{"compound": "rhodium silicide (RhSi)", "space_group": "No. 62", "system": "atomic site-swapping disorder, S_LRO = 0.90, versus 1 for the ordered crystal and 0 for random site occupancy", "method": "PBEsol", "remark": "a cell changed shape, which a film might not allow", "shortest distance from Rh to the nearest Rh [Å]": 2.49, "shortest distance from Rh to the nearest Si [Å]": 2.22, "shortest distance from Si to the nearest Si [Å]": 2.37}